Simulation summary

compound & symmetry & theory & remark & result \\
\hline
Rh₆SnPb & Cmmm, No. 65 & GGA-PBEsol & doubtful: it relaxed to a cell whose proportions differ from the given one's by over 8% & incompressibility 222 GPa \\
MgLaCuP₂ & P3m1, No. 156 & MACE-MPA-0 (machine-learned potential) & - & atomic volume 21 Å³ per atom \\